| crystal | space group | method | remark | excess enthalpy over a mechanical mixture of I4/mmm TiNi3 and I4/mmm ZrNi3 [meV/atom] |
|---|---|---|---|---|
| ZrTiNi6 | No. 65 | DFT-LDA | doubtful: it includes the strain energy of another functional's geometry | 15.23 |